Calculated properties

Compound; Space group; Method; Theoretical smallest direct gap [eV]; ρ_calc [g/cm3]; Energy relative to competing phases [meV/atom]
Hf2SnO6; P42/mnm; HSE06; 4.71; 8.49; 42